Calculated properties

1. Bi2In5PSb2 (R3m): PBEsol C44 15.88 GPa, Poisson's ratio (Voigt–Reuss–Hill average) 0.319, polycrystalline longitudinal sound velocity 3.240 km/s, polycrystalline transverse sound velocity 1.672 km/s, Debye temperature ΘD from the average sound velocity 172.2 K